SnSTe [P6_3mc], uniaxially strained by +2% along [1-100], zero transverse strain by PBEsol+D3(BJ) => calculated band gap 0.00 eV